Computed values

Crystal & Case & Method & Remark & Optical effective mass of the holes [m_e] & Unscreened plasma energy [eV] \\
\hline
AlAs (F-43m) with Mg on 6.25% of the Al sites (1.4×10²¹ cm⁻³) & periodic array of neutral dopants, at the undoped r2SCAN lattice, no spin-orbit coupling & HSE06 on r²SCAN geometries & this method missed its lab check & 0.588 & 1.79 \\